- SiH3OC(CH3)(CHC(CH3)(O)) on the (211) surface of iridium: detailed balance with unit sticking on optB88-vdW//rev-vdW-DF2 (remark: the same calculation in rev-vdW-DF2 missed its lab check on binding energies; a lower, chelated state may have been missed; some starts fell apart, so it may be short-lived) log10 of the desorption rate constant in s⁻¹ (200 °C) -10.3, log10 of the desorption rate constant in s⁻¹ (300 °C) -5.2, log10 of the desorption rate constant in s⁻¹ (400 °C) -1.6
- CH3CH(CH3)CH3 on Al-terminated Al3Ta(110): detailed balance with unit sticking on rev-vdW-DF2 (remark: this method missed its lab check on binding energies) log10 of the desorption rate constant in s⁻¹ (200 °C) 11.9, log10 of the desorption rate constant in s⁻¹ (300 °C) 12.4, log10 of the desorption rate constant in s⁻¹ (400 °C) 12.7
- SiH3Br on Si-terminated Mo5Si3(110): detailed balance with unit sticking on rev-vdW-DF2 (remark: this method missed its lab check on binding energies) log10 of the desorption rate constant in s⁻¹ (200 °C) 2.5, log10 of the desorption rate constant in s⁻¹ (300 °C) 5.0, log10 of the desorption rate constant in s⁻¹ (400 °C) 6.6
- CH3Br* on the N-terminated ε-TaN(10-11) surface: detailed balance with unit sticking on optB88-vdW//rev-vdW-DF2 (remark: the same calculation in rev-vdW-DF2 missed its lab check on binding energies) log10 of the desorption rate constant in s⁻¹ (200 °C) 1.6, log10 of the desorption rate constant in s⁻¹ (300 °C) 3.9, log10 of the desorption rate constant in s⁻¹ (400 °C) 5.5
- C2H2 on Si-terminated TaSi2(10-12): detailed balance with unit sticking on RPBE//rev-vdW-DF2 (remark: the same calculation in rev-vdW-DF2 missed its lab check on binding energies) log10 of the desorption rate constant in s⁻¹ (200 °C) -3.1, log10 of the desorption rate constant in s⁻¹ (300 °C) 0.4, log10 of the desorption rate constant in s⁻¹ (400 °C) 2.9
- Co(CO)4 on Al/Co-terminated CoAl(110): detailed balance with unit sticking on optB88-vdW//rev-vdW-DF2 (remark: the same calculation in rev-vdW-DF2 missed its lab check on binding energies; some starts fell apart, so it may be short-lived) log10 of the desorption rate constant in s⁻¹ (200 °C) -20.9, log10 of the desorption rate constant in s⁻¹ (300 °C) -14.0, log10 of the desorption rate constant in s⁻¹ (400 °C) -9.2
- MoO2 on the (111) surface of molybdenum: detailed balance with unit sticking on RPBE//rev-vdW-DF2 (remark: the same calculation in rev-vdW-DF2 missed its lab check on binding energies) log10 of the desorption rate constant in s⁻¹ (200 °C) -43.8, log10 of the desorption rate constant in s⁻¹ (300 °C) -32.9, log10 of the desorption rate constant in s⁻¹ (400 °C) -25.3
- NO on Si-terminated CoSi2(111): detailed balance with unit sticking on rev-vdW-DF2 (remark: this method missed its lab check on binding energies) log10 of the desorption rate constant in s⁻¹ (200 °C) -0.9, log10 of the desorption rate constant in s⁻¹ (300 °C) 2.2, log10 of the desorption rate constant in s⁻¹ (400 °C) 4.4
- CH2NH on the (10-15) surface of ruthenium: detailed balance with unit sticking on r²SCAN+rVV10//rev-vdW-DF2 (remark: the same calculation in rev-vdW-DF2 missed its lab check on binding energies) log10 of the desorption rate constant in s⁻¹ (200 °C) -9.6, log10 of the desorption rate constant in s⁻¹ (300 °C) -4.9, log10 of the desorption rate constant in s⁻¹ (400 °C) -1.7
- MoOCl3 adsorbed on Si-terminated tetragonal MoSi2(112): detailed balance with unit sticking on optB88-vdW//rev-vdW-DF2 (remark: the same calculation in rev-vdW-DF2 missed its lab check on binding energies; some starts fell apart, so it may be short-lived) log10 of the desorption rate constant in s⁻¹ (200 °C) -12.7, log10 of the desorption rate constant in s⁻¹ (300 °C) -7.1, log10 of the desorption rate constant in s⁻¹ (400 °C) -3.3
- cyclo[C(CH2CH3)(SiH3)CHCHCHCH] on Si-terminated IrSi(011) (axes b < a < c): detailed balance with unit sticking on rev-vdW-DF2 (remark: this method missed its lab check on binding energies) log10 of the desorption rate constant in s⁻¹ (200 °C) 0.8, log10 of the desorption rate constant in s⁻¹ (300 °C) 4.0, log10 of the desorption rate constant in s⁻¹ (400 °C) 6.2
- SiH3N(C(CH3)(NCH3))(CH3) fragment on the NiSi2(111) surface terminated by Si: detailed balance with unit sticking on rev-vdW-DF2 (remark: this method missed its lab check on binding energies) log10 of the desorption rate constant in s⁻¹ (200 °C) 8.1, log10 of the desorption rate constant in s⁻¹ (300 °C) 10.0, log10 of the desorption rate constant in s⁻¹ (400 °C) 11.3
- SiHF3 adsorbed on Rh(211): detailed balance with unit sticking on rev-vdW-DF2 (remark: this method missed its lab check on binding energies; some starts fell apart, so it may be short-lived) log10 of the desorption rate constant in s⁻¹ (200 °C) 13.3, log10 of the desorption rate constant in s⁻¹ (300 °C) 13.5, log10 of the desorption rate constant in s⁻¹ (400 °C) 13.6
- CH3F adsorbed on Pt(111): detailed balance with unit sticking on r²SCAN+rVV10//rev-vdW-DF2 (remark: the same calculation in rev-vdW-DF2 missed its lab check on binding energies) log10 of the desorption rate constant in s⁻¹ (200 °C) 11.1, log10 of the desorption rate constant in s⁻¹ (300 °C) 11.5, log10 of the desorption rate constant in s⁻¹ (400 °C) 11.8
- AlBr2Cl on Al/Sc-terminated Al3Sc(111): detailed balance with unit sticking on optB88-vdW//rev-vdW-DF2 (remark: the same calculation in rev-vdW-DF2 missed its lab check on binding energies) log10 of the desorption rate constant in s⁻¹ (200 °C) -4.4, log10 of the desorption rate constant in s⁻¹ (300 °C) -0.8, log10 of the desorption rate constant in s⁻¹ (400 °C) 1.7
- atomic I adsorbed on Hf/N-terminated HfN(100): detailed balance with unit sticking on rev-vdW-DF2 (remark: this method missed its lab check on binding energies; the program warned about an electronic state) log10 of the desorption rate constant in s⁻¹ (200 °C) -25.3, log10 of the desorption rate constant in s⁻¹ (300 °C) -18.5, log10 of the desorption rate constant in s⁻¹ (400 °C) -13.7